Simulation summary

With DSH, we obtain for Li3NbO4 in I4/mmm a calculated smallest valence-to-conduction band gap at the same k-point of 3.621 eV.